| formula | symmetry | case | functional | result |
|---|---|---|---|---|
| HgCd2SeS2 | Imm2, no. 44 | - | DFT-HSE06 | calculated bandgap energy 1.21 eV |
| Cu2ZnSnS4 (copper zinc tin sulfide) | I-42m, no. 121 | face: (0 0 1) | a learned potential, on slabs that it relaxed and DFT didn't | mean surface energy γ of the equilibrium morphology (slabs relaxed by ML force field, not by DFT) 0.66 J/m²; relative area of the predominant {hkl} family on the equilibrium crystal shape (ECS), from MLIP-optimized slabs without DFT reoptimization 32 %; equilibrium crystal shape (ECS) flatness (slabs relaxed by ML potential, not DFT) 1.49; elongation of the Wulff polyhedron based on surface slabs relaxed by a machine-learned force field instead of DFT 1; Wulff shape sphericity (MLIP-relaxed slabs, no DFT relaxation) 0.93; relative area of the {001} form in the equilibrium morphology (slabs optimised with a machine-learning force field, not by DFT) 30.1 % |
| RuSi15N32 | R-3 | - | DFT-r2SCAN | elastic shear modulus 334 GPa; Young's modulus (Y) 758 GPa |
| LaCrAsO | P4/nmm | - | DFT-r2SCAN | calculated bandgap energy 0.00 eV |